1. Mg2ZnTe3 [Cc, monoclinic]: HSE computed widest gap near the Fermi level 2.862 eV, computed gap between filled and empty levels 2.862 eV
2. (1 1 0) TiTaMo3 surface [Fmm2, orthorhombic], 10.4 Å thick film: r²SCAN mean distance to the nearest neighbour 2.610 Å, distance between the film's outermost nuclei 8.885 Å, shortest distance between two atoms 2.461 Å
3. (1 1 0) AuAg4Sn surface [Amm2, orthorhombic], 7.7 Å thick film: GGA-PBEsol (remark: doubtful: the cells may differ in a second way, such as a distortion that only some of them made, so their differences needn't come from the stated change) density of states within about 0.2 eV of the Fermi level 0.326 states/eV per atom
4. (0 0 1) RbSrCl3 surface [Pnma, orthorhombic], 15.2 Å thick film: HSE ionization potential 7.69 eV
5. CaMg2Cu4 [I4/mmm, tetragonal], neutral Cu monovacancy, 28-atom supercell: r²SCAN largest shift of a host atom 0.208 Å
6. Pb3O4 [Pbam, orthorhombic], Se incorporated on the O sublattice (4-fold site), site fraction 1/16: DD-RSH-CAM computed widest gap near the Fermi level 2.581 eV, computed gap between filled and empty levels 2.581 eV [experimental value: undoped Pb3O4 (P42/mbc): band gap 2.1 eV (diffuse reflectance spectroscopy)]
7. La2In [Pnma, orthorhombic]: GGA-PBEsol density of states within about 0.4 eV of the Fermi level 1.197 states/eV per atom
8. (1 0 0) Ti3CuGa3 surface [C2/m, monoclinic], 9.8 Å thick film: GGA-PBEsol work function 3.91 eV
9. Ge2Bi2Se5 [P-3m1, trigonal], 2D form, number of layers: 1: DFT-LDA computed band gap 0.59 eV
10. YFe4Sn6, (001)-oriented slab, ≈9-Å-thick layer with the outermost Sn substituted by Pb, indices in the ordered crystal's lattice basis: AM05 net magnetic moment 0.61 μB per atom
11. (1 1 0) La3AuZn2 surface [P4/mmm, tetragonal], 5.3 Å thick film: HSE computed band gap 0.00 eV
12. ordered In0.5Ga0.5P0.25Sb0.75 [Cm, monoclinic]: HSE computed gap between filled and empty levels 0.000 eV